HSE06 on r2SCAN geometries predicts that an In atom (neighbours O at 2.04, 2.08, 2.09, 2.13 and 2.16 Å; nearest metal Ga at 2.89 Å; 4.88 Å from the defect) at an O vacancy (charge +1; the missing O was bonded to 1 In, 1 Ga and 1 Zn; nearest metals Ga at 1.7 Å, In at 2.0 Å, Zn at 2.5 Å, Ga at 3.2 Å and Ga at 3.5 Å) in amorphous In-Ga-Zn-O (In:Ga:Zn = 1:4:1) (remark: a learned potential made the glass; this form is never the stable one in HSE06) has an atomic s spin population ρ$_{s}$ in the PAW sphere of 0.002 electrons, an atomic p spin population (PAW sphere) of 0.001 electrons and a d contribution to the atomic spin moment inside the PAW sphere of 0.001 electrons.

r2SCAN+rVV10 predicts that the SiH$_{4}$ + bare rutile SnO$_{2}$(110) system (coverage 0.78 × 10¹⁴ cm⁻², molecular state) (remark: at best metastable, as a reacted form is lower in r2SCAN+rVV10) has a deformation energy of the surface of 0.07 eV, an E$_{def}$(adsorbate) of 0.09 eV, an adsorbate-slab interaction energy, excluding deformation energies of -0.79 eV, a non-local van der Waals contribution to the adsorption energy of -0.19 eV, a ΔE$_{ZPE}$ on adsorption of 0.05 eV and a highest harmonic ν̃ of the adsorbate of 2301 cm-1.

PBE0-D3(BJ) predicts that gaseous Nb(SiH3)F4 has a dipole moment μ of 0.43 D, a HOMO eigenvalue of -8.14 eV, a calculated E$_{gap}$ (HOMO-LUMO) of 5.18 eV, an E$_{ZPE}$ of 87.2 kJ/mol, a standard molar entropy S°_m(298 K) of 410 J/(mol K) and a strongest IR band position (harmonic) of 693 cm-1.

RPBE on rescaled r2SCAN geometries (VASP) predicts that interstitial F at the coherent twin boundary on (111) in Al (Fm-3m) (remark: not checked against measurements) has a segregation energy for the most stable site in the planar fault, with negative values meaning binding of -0.027 eV.

transition-state theory on optB88-vdW//r2SCAN+rVV10 predicts that the reaction O-H* + Ta(NtBu)(NMe2)3 → O-Ta(NtBu)(NMe2)2* + HNMe2 (Ta(NtBu)(NMe2)3 = (tert-butylimido)tris(dimethylamido)tantalum) on methylated amorphous SiO2 (a model of SiOCH), with 2.8 Si-CH3 and 1.4 OH per nm² (1.45 nm² cell, gas at 10 Pa) (remark: not checked against measurements; an upper limit; one patch of a glass that a learned potential made; the slab may have a lower form) has an activation energy from the local Arrhenius slope for gaseous product desorption at 250 °C of 0.57 eV and a log10 of the desorption rate constant of the gaseous product in s⁻¹ at 250 °C of 12.7.

r2SCAN molecular dynamics predicts that a recoiling O atom in Al2O3 (corundum structure, bonded to 4 Al, 190-atom cell at 0 K, kicked about 3° off the line of one of its bonds, away from that neighbour, 45° from pointing at a bonded neighbour, 60° from the c axis, on a line that passes 1.0 Å from the O atom 4.5 Å ahead, one trajectory after a recoil of 35.7 eV) has a PE at 314.44 fs, referenced to the perfect lattice of 17.89 eV.

r2SCAN+rVV10 predicts that the reaction Hf(NEtMe)4 → Hf(NEtMe)3* + NEtMe* (dissociative adsorption) on bare monoclinic ZrO$_{2}$(-111) (1.33 nm² supercell) (remark: this method missed its lab check on barriers; a lower path may exist; crowded by its periodic images) has a TS energy vs. separated reactants of -2.63 eV and an activation energy of the reverse reaction of 0.29 eV.

HSE06 predicts that a stack of HfO2 on In-terminated InP(001) (interface 2, the lower cation-terminated (001) face of InP against HfO2) (remark: one small model of the interface; this method missed its lab check) has a valence-band offset between InP and amorphous HfO$_{2}$, positive when the InP VBM is higher of 1.54 eV and a conduction band step going from InP up to amorphous HfO$_{2}$ of 2.69 eV.

ωB97M-V/C-PCM//B3LYP-D4 gives Si(SiH$_{3}$)(OH)$_{2}$-SiH$_{3}$ + HF$_{2}$⁻ + NH$_{4}$⁺ (aqueous Si–Si cleavage, Si cluster model) (explicit solvation by 3 extra waters, 1 molar etchant in preassociated form, associative channel) (remark: this method missed its lab check; the change with temperature is unreliable) a log10 of the Eyring rate constant per bond (s⁻¹) at 80 °C and 1 M preassociated etchant of 3.5.

HSE06 predicts that a N atom occupying an O lattice site (N$_{O}$) in bixbyite indium oxide (Ia-3, No. 206) (charge 0, spin 1/2, about C1 symmetry, nucleus: O with 4 In at 2.15 to 2.25 Å, 2.89 Å from the atom with the most spin) has a ¹⁷O HFC principal value A$_{ii}$ (lowest in magnitude) of 0.02 MHz, a ¹⁷O principal hyperfine coupling constant (middle by magnitude) of -0.59 MHz, a largest-magnitude principal value of the ¹⁷O hyperfine tensor of -19.4 MHz and a core contribution to the ¹⁷O Fermi contact term of 5.00 MHz.

LDA gives the perovskite compound SrTiO$_{3}$ ((110) film clamped to the lattice of LaNiO3, space group Imma, pseudocubic axes a ≤ b, single domain at 0 K and fixed strain) (remark: the same calculation in r2SCAN+rVV10 missed its lab check; functionals disagree over twofold along one direction; functionals disagree on whether it's polar; omits the quantum motion that keeps real SrTiO3 non-polar) a minimum eigenvalue of the total (electronic + ionic) dielectric tensor of 83.3, an intermediate principal component of the diagonalized static dielectric tensor of 434 and a static relative permittivity ε$_{r}$ (maximum principal value) of 482.

ωB97M-V/SMD//B3LYP-D4 gives the aqueous reaction in which the HO$_{2}$⁻ anion oxidizes the indium–phosphorus bond of the InP model cluster In(OH)$_{2}$(H$_{2}$O)-PH$_{2}$ (stepwise oxidative pathway, 1 M etchant, 3 added explicit waters) (remark: this method missed its lab check; B3LYP-D4 and ωB97M-V disagree, so the saddle may be misplaced; probably too high, as this functional overestimates saddles with a long O-O bond; the metal has fewer neighbors than in many solids, so may react far more easily than its film; the metal may hold too few waters; ωB97M-V's barriers on metals are below measured ones) a ΔE‡_elec(gas) contribution to ΔG‡ (25 °C) of 145.6 kJ/mol, a continuum solvation contribution to the Gibbs energy of activation at 25 °C of -7.8 kJ/mol, a vibrational zero-point term in the activation Gibbs energy at T = 25 °C of -14.1 kJ/mol, a ΔH‡_thermal (25 °C, excl. ZPE) of 4.9 kJ/mol and a −TΔS‡ at 25 °C of -13.2 kJ/mol.

transition-state theory on rev-vdW-DF2//r2SCAN+rVV10 predicts that the reaction [C4H9S]* + AlMe2(OiPr) → Me* + [C4H9S]AlMe(OiPr) (AlMe2(OiPr) = isopropoxodimethylaluminium) at a full inhibitor layer of butanethiol (bound by BuSH → C4H9S* + ½ H2; 6.1 per nm²) on bare Cu(111) slab (10 Pa gas pressure, 1.48 nm² cell) (remark: not checked against measurements; from a constrained structure, not a true saddle; the final products' energy is unknown; with estimated vibrations) has a log10 of the net turnover frequency in s⁻¹ at 150 °C, neglecting competing reactions of -43.4, a log10 of the net turnover frequency in s⁻¹ at 250 °C, neglecting competing reactions of -35.4 and a log10 of the net turnover frequency in s⁻¹ at 350 °C, neglecting competing reactions of -30.0.

binary-encounter-Bethe (BEB) theory on Hartree-Fock orbitals with an ωB97M-V threshold predicts that gaseous SiH2Cl (name: chlorosilyl radical) has a maximum total ionisation cross section by electron impact of 7.26 Å².

RPBE gives Ni substituting for Si at the coincidence interface of Pnma NiSi(010) with Ta-terminated WC-type TaN(0001) (interface area per antisite atom 1.42 nm², commensurate at 5:19 surface cells, 7.4° twist, TaN strains 3.5% / -3%) (remark: not checked against measurements; an idealized interface, with no sites tried inside the TaN) a minimum segregation energy over all sites, relative to a substitutional site in bulk NiSi (negative if bound) of -1.65 eV.

optB88-vdW//rev-vdW-DF2 gives the reaction CNH2* → NH2* + C* on Si-terminated TiSi(210) (axes b < c < a) (remark: not checked against measurements; the surface itself rearranges) a reaction energy at infinite separation of the adsorbed species of 0.12 eV.

ωB97X-D3(BJ) predicts that the complex of NbH(CH$_{3}$)$_{3}$Cl with AlH$_{2}$Cl formed when Nb(CH$_{3}$)$_{3}$Cl$_{2}$ and AlH$_{3}$ exchange ligands in the gas phase (S = 0) has a Nb–Cl distance (bond broken in the reaction) of 3.90 Å, a Mayer bond order (MBO) of the Nb–Cl bond cleaved during the reaction of 0.04, an Al–H distance (bond broken in the reaction) of 1.69 Å, a Mayer bond order (MBO) of the Al–H bond cleaved during the reaction of 0.46, a Nb–H distance (bond formed in the reaction) of 1.88 Å and a MBO of the Nb–H bond that forms in the reaction of 0.47.

scalar-relativistic PBE0 gives an isolated pair of neutral Cl and Tl atoms (lowest electronic state found, relative to the separate atoms) (remark: not checked against measurements; lacks spin-orbit coupling, which matters here) an interatomic potential at 1.6 Å of 10.33 eV, an interatomic potential at 1.8 Å of 1.764 eV, an interatomic potential at 2 Å of -2.145 eV and an interatomic potential at 2.2 Å of -3.794 eV.

r2SCAN predicts that bcc Mo Σ9(114)[1-10] STGB (interstitial H at the boundary) (uniaxial tensile strain along the GB normal at 0 K with fixed transverse dimensions, one hydrogen atom per 0.21 nm² of GB, bicrystal of 36 sites, 4.5 Å wide at its narrowest, 14 Å between GBs, strain measured from the undoped bicrystal's length) (remark: not fully relaxed) has a radius of the largest empty sphere between nuclei at 15% strain of 2.7 Å and a largest lateral slip between neighbouring atoms (at 15% strain) of 0.6 Å.

RPBE//r2SCAN+rVV10 gives the etch step (*Si)3Si• + SF4(g) → (*Si)3SiF + SF3(g) (the dangling bond taking F from SF4) on Si(111), with one H on each top Si atom (1.15 nm² cell) (remark: not checked against measurements) a ΔE$_{ads}$ prior to reaction (< 0 when bound) of 0.13 eV and an energy of reaction from infinitely separated reactants to surface-bound products prior to desorption of -1.68 eV.

r2SCAN gives zirconium disilicide (ZrSi$_{2}$) (Cmcm, No. 63) a formation energy per atom of -0.66 eV per atom. In experiments on it, the formation enthalpy is -159.4 kJ/mol (orthorhombic, 298 K).

LAK with a full core hole on r2SCAN geometries predicts that an O atom (of a hydroxyl; neighbours Zn at 2.00 Å (which has 4 O), Zn at 2.03 Å (4 O), Zn at 2.04 Å (4 O); H at 0.978 Å; 0.98 Å from the defect) at interstitial H (charge +1; as a hydroxyl; nearest metals Zn at 2.3 Å, Zn at 2.6 Å, Zn at 2.6 Å, Zn at 2.7 Å and Ga at 2.8 Å) in amorphous form of InGaZnO$_{4}$ (remark: such values missed their lab check; a learned potential made the glass) has a change in oxygen K-edge X-ray absorption onset energy from that of the same atom without the defect of 2.12 eV and an O K-edge XAS spectral centroid relative to that of the same atom in the absence of the defect of 0.95 eV.

PBEsol on HSE06 geometries predicts that F on N's site next to a vacancy of Ga in wurtzite GaN (P63mc) (charge +1, spin 1, about Cs symmetry, nucleus: Ga with 4 N at 1.87 to 1.98 Å, 4.68 Å from the atom with the most spin) (remark: the ground state is unsure; the isotropic part lacks core polarization) has a ⁶⁹Ga isotropic hyperfine coupling of -18.4 MHz and a b(⁶⁹Ga) (axial hf term, A∥ = a + 2b) of 1.42 MHz.

PBE0-D3(BJ) predicts that gaseous Mg(iPr-amd)2 (iPr-amd: N,N'-diisopropylacetamidinato) has a dipole moment μ of 0.05 D, a HOMO eigenvalue of -5.40 eV, a calculated E$_{gap}$ (HOMO-LUMO) of 5.13 eV, an E$_{ZPE}$ of 1282.3 kJ/mol, a standard molar entropy S°_m(298 K) of 746 J/(mol K) and a strongest IR band position (harmonic) of 1569 cm-1.